Simulation summary

Q: What does DFT (r2SCAN) give for a Zn atom (bonded to 4 O; 3.13 Å from the defect) at interstitial H (charge -1; as H on metal; nearest metals Zn at 1.6 Å, Zn at 2.0 Å, Zn at 2.5 Å, Zn at 2.7 Å and Zn at 3.1 Å) in a-InGaZnO (In:Ga:Zn = 1:1:4) (remark: not checked against measurements; a learned potential made the glass; usually not the lowest form at this charge; without the cell's charged background, about 0.2 eV higher per unit of positive charge; with the core hole its sign may differ)?
A: The ΔE$_B$(Zn 1s, initial state) with respect to the pristine-film Zn average is -0.02 eV and the initial-state Zn 1s core-level binding energy shift relative to the same atom in the defect-free structure is 0.04 eV.